Calculated properties

4H-silicon carbide, interstitial Cr (Cr$_{\mathrm{i}}$) diffusion, charge state +1, unpaired electrons: 1 | RPA+ on r2SCAN's orbitals (remark: If the spin changes on the way, to 3 unpaired electrons, the barrier in r2SCAN could be as low as 3.01 eV; If the spin changes on the way, to 3 unpaired electrons, the barrier in HSE06 could be as low as 3.01 eV; If the spin changes on the way, to 5 unpaired electrons, the barrier in r2SCAN in the smaller cell could be as low as 3.12 eV; this method missed its lab check) | activation energy for migration in the (0 0 1) plane 3.43 eV
HfO2 [P21/c], As migration by the interstitial mechanism, monoclinic, charge -1 | r2SCAN meta-GGA | (1 0 0) in-plane migration barrier 1.73 eV | E$_m$ (3D, upper bound) 2.64 eV
rutile titania [P4$_2$/mnm], interstitial Ru (Ru$_{\mathrm{i}}$) diffusion, charge state +2 | r2SCAN meta-GGA (remark: The test that the top is a first-order saddle didn't settle) | barrier to migration in the [0 0 1] direction 3.00 eV | E$_m$ (3D, upper bound) 3.19 eV
θ-aluminum oxide, interstitial Mo (Mo$_{\mathrm{i}}$) diffusion, charge state +2, unpaired electrons: 2 | r2SCAN meta-GGA (remark: this method missed its lab check) | ΔE$_m$ ([0 1 0] direction) 0.83 eV
hexagonal boron nitride [P6$_3$/mmc], interstitial Si (Si$_{\mathrm{i}}$) diffusion, charge state 0, unpaired electrons: 2 | HSE06 hybrid DFT | (0 0 1) in-plane migration barrier 0.17 eV